Calculated properties

| crystal | symmetry | case | theory | remark | result |
|---|---|---|---|---|---|
| tetragonal Ca2CsKP2 | P4mm | - | DD-RSH-CAM | - | theoretical E_g^dir 2.904 eV; 50th-percentile optical transition energy 5.371 eV |
| trigonal S8TiVZr2 | P-3m1 | - | SevenNet-0+D3(BJ) (machine-learned potential) | - | elastic modulus C44 10.51 GPa; Poisson's ratio ν_H in the Hill approximation 0.263 |
| tetragonal AgLiO4S | I-4 | - | vdW-DF | - | theoretical E_g^dir 3.352 eV |
| orthorhombic AuSi2Sr | Cmcm | constrained to the SrPdSi2 lattice | HSE06 | - | theoretical E_g 0.0 eV |
| tetragonal Co2MnTl3 | P4/mmm | - | HSE06 | doubtful | cell volume per atom 21 Å³/atom |
| hexagonal CrN6NbW4 | P-6m2 | opposite spins on successive (0001) layers | r²SCAN | - | net magnetization 0.0 μ_B/atom |
| tetragonal Fe6IrRhTi8 | I4/mmm | - | r²SCAN | doubtful | average DOS within approximately ±0.4 eV of the Fermi level 0.560 states/eV per atom; spin polarization near the Fermi level 17.21 %; Voigt–Reuss–Hill shear modulus 82.69 GPa; Young's modulus (Voigt–Reuss–Hill average) 202.9 GPa; elastic modulus C11 236.0 GPa; elastic modulus C12 83.16 GPa |
| orthorhombic Al2CuNiRh2 | Cmmm | - | LDA | doubtful: it includes the strain energy of another functional's geometry | formation enthalpy -0.2 eV per atom |